Pt7Ge2Si2 (space group #156)
functional: vdW-DF-cx
density of states within about 0.4 eV of the Fermi energy: 0.357 states/eV per atom

Fe2Rh5Ni (space group #139)
functional: DFT-PBEsol
density of states within about 0.4 eV of the Fermi energy: 1.228 states/eV per atom
max. atomic spin moment m_s: 2.725 μ_B